DFT results

* ordered MoS$_{1.5}$Te$_{0.5}$ (#10), freestanding sheet, layer count 3: HSE06+D3 calculated band gap 1.23 eV